Calculated properties

At the r2SCAN level, an O atom (bonded to 1 In and 2 Zn; to 4 Zn without the defect; 1.76 Å from the defect) at an O vacancy (charge +2; the missing O was bonded to 2 In and 2 Zn; nearest metals In at 2.2 Å, Zn at 2.2 Å, In at 2.4 Å, Zn at 2.5 Å and Zn at 3.2 Å) in amorphous In-Zn mixed oxide with a molar In-to-Zn ratio of 1:5 (remark: not checked against measurements; a learned potential made the glass; the structure isn't a minimum in HSE06; without the cell's charged background, about 0.2 eV higher per unit of positive charge; with the core hole its sign may differ) shows an initial-state O 1s core-level binding energy shift relative to the O average in the defect-free film of -0.25 eV and an O 1s binding energy shift in the initial-state approximation, relative to the same atom without the defect of 0.34 eV.
At the r2SCAN level, an O atom (bonded to 1 In and 2 Ga; 3.09 Å from the defect) at an O vacancy holding one H (charge -1; as H on metal; the missing O was bonded to 2 In and 1 Ga; nearest metals In at 1.6 Å, Ga at 1.8 Å, In at 2.5 Å, Ga at 3.1 Å and Ga at 3.3 Å) in amorphous In-Ga mixed oxide with a molar In-to-Ga ratio of 1:2 (remark: not checked against measurements; a learned potential made the glass; metals trap two of the electrons, and in HSE06 such forms are almost never as stable as charge +1; without the cell's charged background, about 0.2 eV higher per unit of positive charge; with the core hole its sign may differ) shows an initial-state O 1s core-level binding energy shift relative to the O average in the defect-free film of -0.44 eV and an O 1s binding energy shift in the initial-state approximation, relative to the same atom without the defect of -0.04 eV.
According to r2SCAN, an O atom (bonded to 1 In, 1 Ga and 2 Zn; 3.72 Å from the defect) at interstitial H (charge -1; as H on metal; nearest metals Zn at 1.6 Å, In at 2.0 Å, Zn at 2.4 Å, Zn at 2.6 Å and Zn at 3.2 Å) in amorphous In-Ga-Zn oxide (In:Ga:Zn = 5:1:6) (remark: not checked against measurements; a learned potential made the glass; usually not the lowest form at this charge; includes a lasting rearrangement of the glass; without the cell's charged background, about 0.2 eV higher per unit of positive charge; with the core hole its sign may differ) has an initial-state O 1s core-level binding energy shift relative to the O average in the defect-free film of -0.21 eV and an O 1s binding energy shift in the initial-state approximation, relative to the same atom without the defect of -0.05 eV.
According to r2SCAN, an O atom (bonded to 4 In; to 4 In and 1 Ga without the defect; 2.66 Å from the defect) at an O vacancy (charge +2; the missing O was bonded to 4 In; nearest metals In at 1.8 Å, In at 2.3 Å, In at 2.5 Å, In at 2.8 Å and Ga at 3.5 Å) in amorphous In-Ga mixed oxide with a molar In-to-Ga ratio of 2:1 (remark: not checked against measurements; a learned potential made the glass; includes a lasting rearrangement of the glass; without the cell's charged background, about 0.2 eV higher per unit of positive charge; with the core hole its sign may differ) has an initial-state O 1s core-level binding energy shift relative to the O average in the defect-free film of 0.10 eV and an O 1s binding energy shift in the initial-state approximation, relative to the same atom without the defect of 0.53 eV.
At the r2SCAN level, an O atom (bonded to 1 In and 2 Zn; 2.95 Å from the defect) at an O vacancy holding two H (charge +2; as one H on metal and a hydroxyl; the missing O was bonded to 2 In and 2 Zn; nearest metals Zn at 1.9 Å, In at 2.4 Å, Zn at 2.7 Å, In at 2.7 Å and Zn at 3.1 Å) in amorphous In-Zn oxide (In:Zn = 1:2) (remark: not checked against measurements; a learned potential made the glass; without the cell's charged background, about 0.2 eV higher per unit of positive charge; with the core hole its sign may differ) shows an initial-state O 1s core-level binding energy shift relative to the O average in the defect-free film of -0.10 eV and an O 1s binding energy shift in the initial-state approximation, relative to the same atom without the defect of -0.08 eV.
At the r2SCAN level, an O atom (bonded to 2 Ga and 1 Zn; 2.48 Å from the defect) at an O vacancy holding two H (charge 0; as two H on metals; the missing O was bonded to 2 Ga and 1 Zn; nearest metals Ga at 1.7 Å, Ga at 1.9 Å, Zn at 2.0 Å, Zn at 3.0 Å and Ga at 3.1 Å) in amorphous Ga-Zn mixed oxide with a molar Ga-to-Zn ratio of 2:1 (remark: not checked against measurements; a learned potential made the glass; with the core hole its sign may differ) shows an initial-state O 1s core-level binding energy shift relative to the O average in the defect-free film of -0.62 eV and an O 1s binding energy shift in the initial-state approximation, relative to the same atom without the defect of -0.25 eV.
According to r2SCAN, an O atom (bonded to 1 In, 2 Ga and 1 Zn; to 1 In, 1 Ga and 2 Zn without the defect; 3.72 Å from the defect) at an O vacancy (charge +2; the missing O was bonded to 2 Ga and 1 Zn; nearest metals Ga at 2.0 Å, Zn at 2.5 Å, Zn at 3.1 Å, Ga at 3.2 Å and Zn at 3.4 Å) in amorphous In-Ga-Zn oxide (In:Ga:Zn = 1:3:6) (remark: not checked against measurements; a learned potential made the glass; includes a lasting rearrangement of the glass; without the cell's charged background, about 0.2 eV higher per unit of positive charge; with the core hole its sign may differ) has an initial-state O 1s core-level binding energy shift relative to the O average in the defect-free film of -0.05 eV and an O 1s binding energy shift in the initial-state approximation, relative to the same atom without the defect of 0.05 eV.
According to r2SCAN, an O atom (bonded to 2 In and 1 Ga; 2.69 Å from the defect) at an O vacancy holding two H (charge 0; as two H on metals; the missing O was bonded to 3 In and 1 Ga; nearest metals Ga at 1.8 Å, In at 2.3 Å, In at 2.4 Å, In at 2.5 Å and In at 3.6 Å) in amorphous InGaZnO_x (In/Ga/Zn molar ratio 10/1/1) (remark: not checked against measurements; a learned potential made the glass; includes a lasting rearrangement of the glass; with the core hole its sign may differ) has an initial-state O 1s core-level binding energy shift relative to the O average in the defect-free film of 0.07 eV and an O 1s binding energy shift in the initial-state approximation, relative to the same atom without the defect of -0.08 eV.
At the r2SCAN level, an O atom (bonded to 3 In and 1 Zn; 2.70 Å from the defect) at an O vacancy holding two H (charge 0; as two H on metals; the missing O was bonded to 2 In, 1 Ga and 1 Zn; nearest metals Zn at 2.1 Å, Ga at 2.1 Å, In at 2.2 Å, In at 2.3 Å and In at 3.4 Å) in amorphous InGaZnO_x (In/Ga/Zn molar ratio 5/1/3) (remark: not checked against measurements; a learned potential made the glass; with the core hole its sign may differ) shows an initial-state O 1s core-level binding energy shift relative to the O average in the defect-free film of 0.11 eV and an O 1s binding energy shift in the initial-state approximation, relative to the same atom without the defect of -0.13 eV.
According to r2SCAN, an O atom (bonded to 2 Ga and 1 Zn; 3.97 Å from the defect) at an O vacancy (charge +2; the missing O was bonded to 3 Ga; nearest metals Ga at 1.8 Å, Ga at 1.8 Å, Ga at 2.3 Å, Zn at 3.3 Å and Zn at 3.4 Å) in amorphous Ga-Zn oxide (Ga:Zn = 1:1) (remark: not checked against measurements; a learned potential made the glass; includes a lasting rearrangement of the glass; without the cell's charged background, about 0.2 eV higher per unit of positive charge; with the core hole its sign may differ) has an initial-state O 1s core-level binding energy shift relative to the O average in the defect-free film of -0.48 eV and an O 1s binding energy shift in the initial-state approximation, relative to the same atom without the defect of -0.12 eV.
At the r2SCAN level, an O atom (bonded to 3 In; 3.21 Å from the defect) at an O vacancy with one H 3.3 Å away (charge -1; as H on metal; the missing O was bonded to 3 In; the metals nearest to the vacant site are In at 1.4 Å, In at 1.9 Å, In at 2.3 Å, In at 3.1 Å and In at 3.8 Å) in amorphous In2O3 (remark: not checked against measurements; a learned potential made the glass; metals trap two of the electrons, and in HSE06 such forms are almost never as stable as charge +1; without the cell's charged background, about 0.2 eV higher per unit of positive charge; with the core hole its sign may differ) shows an initial-state O 1s core-level binding energy shift relative to the O average in the defect-free film of -0.10 eV and an O 1s binding energy shift in the initial-state approximation, relative to the same atom without the defect of -0.05 eV.
At the r2SCAN level, an O atom (bonded to 1 In and 2 Ga; 2.40 Å from the defect) at an O vacancy holding one H (charge +1; as H on metal; the missing O was bonded to 3 Ga; nearest metals Ga at 1.9 Å, Ga at 2.1 Å, Ga at 2.4 Å, Ga at 3.4 Å and Ga at 3.6 Å) in amorphous In-Ga mixed oxide with a molar In-to-Ga ratio of 1:5 (remark: not checked against measurements; a learned potential made the glass; includes a lasting rearrangement of the glass; without the cell's charged background, about 0.2 eV higher per unit of positive charge; with the core hole its sign may differ) shows an initial-state O 1s core-level binding energy shift relative to the O average in the defect-free film of 0.27 eV and an O 1s binding energy shift in the initial-state approximation, relative to the same atom without the defect of 0.55 eV.
According to r2SCAN, an O atom (bonded to 2 In and 1 Ga; 3.32 Å from the defect) at an O vacancy (charge +2; the missing O was bonded to 2 In and 1 Ga; nearest metals In at 1.7 Å, Ga at 2.1 Å, In at 2.5 Å, Ga at 2.8 Å and Zn at 3.0 Å) in amorphous In-Ga-Zn oxide (In:Ga:Zn = 2:3:1) (remark: not checked against measurements; a learned potential made the glass; includes a lasting rearrangement of the glass; without the cell's charged background, about 0.2 eV higher per unit of positive charge; with the core hole its sign may differ) has an initial-state O 1s core-level binding energy shift relative to the O average in the defect-free film of -0.39 eV and an O 1s binding energy shift in the initial-state approximation, relative to the same atom without the defect of -0.13 eV.
According to r2SCAN, an O atom (bonded to 1 In and 3 Zn; 2.52 Å from the defect) at an O vacancy holding one H (charge -1; as H on metal; the missing O was bonded to 2 In and 2 Zn; nearest metals Zn at 2.1 Å, In at 2.2 Å, In at 2.3 Å, Zn at 2.8 Å and Zn at 3.0 Å) in amorphous In-Zn mixed oxide with a molar In-to-Zn ratio of 1:3 (remark: not checked against measurements; a learned potential made the glass; it may ionize in a larger cell; metals trap two of the electrons, and in HSE06 such forms are almost never as stable as charge +1; without the cell's charged background, about 0.2 eV higher per unit of positive charge; with the core hole its sign may differ) has an initial-state O 1s core-level binding energy shift relative to the O average in the defect-free film of 0.51 eV and an O 1s binding energy shift in the initial-state approximation, relative to the same atom without the defect of 0.32 eV.
At the r2SCAN level, an O atom (bonded to 1 In, 1 Ga and 1 Zn; to 1 In, 1 Ga and 2 Zn without the defect; 2.11 Å from the defect) at an O vacancy (charge +2; the missing O was bonded to 1 In and 2 Zn; nearest metals Zn at 2.0 Å, Zn at 2.4 Å, In at 2.7 Å, Ga at 3.1 Å and Ga at 3.5 Å) in amorphous InGaZnO_x (In/Ga/Zn molar ratio 1/1/2) (remark: not checked against measurements; a learned potential made the glass; without the cell's charged background, about 0.2 eV higher per unit of positive charge; with the core hole its sign may differ) shows an initial-state O 1s core-level binding energy shift relative to the O average in the defect-free film of -0.14 eV and an O 1s binding energy shift in the initial-state approximation, relative to the same atom without the defect of 0.33 eV.
At the r2SCAN level, an O atom (bonded to 3 Ga; 3.40 Å from the defect) at an O vacancy holding one H (charge -1; as H on metal; the missing O was bonded to 3 Ga; nearest metals Ga at 1.9 Å, Ga at 1.9 Å, Ga at 2.0 Å, Ga at 2.6 Å and Ga at 3.2 Å) in Ga₂O₃ (amorphous) (remark: not checked against measurements; a learned potential made the glass; metals trap two of the electrons; without the cell's charged background, about 0.2 eV higher per unit of positive charge; with the core hole its sign may differ) shows an initial-state O 1s core-level binding energy shift relative to the O average in the defect-free film of 0.23 eV and an O 1s binding energy shift in the initial-state approximation, relative to the same atom without the defect of -0.08 eV.